Simulation summary

V_O + F near the interface of a-SiO2 on a-InGaZnO4 (model 2) (0.5 Å from interface 2 on the amorphous InGaZnO4 side) was studied in HSE06 hybrid DFT (remark: one site in one model; the defect moves or rebonds away from this site; a lower structure may be missing; not checked against measurements), where its passivation reaction energy at the midgap Fermi level of amorphous InGaZnO4, chemical potential set by F2 molecules (negative if exothermic) equals -2.74 eV and its passivation reaction energy at the midgap Fermi level of amorphous InGaZnO4, HF consumed and 1/2 H2 formed (negative if exothermic) equals 0.17 eV.